Computed values

Nb5Ni (Cmmm) (at a pressure of 20 GPa) was studied in DFT-LDA, where its computed band gap equals 0.0 eV.
Within HSE06+D3(BJ), HfSSe (P3m1) (at a pressure of 1 GPa) is found to have a frequency of the lowest Γ-point optical mode (negative values denote imaginary frequencies) of 26.90 cm^-1.
SrAl2O4 (C2) (+1.5% equibiaxial strain in (010), other strain components zero) was studied in DFT (PBEsol) (remark: without LO-TO splitting), where its top zone-centre optical mode equals 884 cm^-1.
Within DFT (r2SCAN), Sr4Zn (Pm-3m) (on the lattice of Sr4Ag) is found to have a direction-averaged Drude plasma frequency of 2.987 eV and a bulk resistivity × MFP, directional mean of 18.98 10⁻¹⁶ Ω m².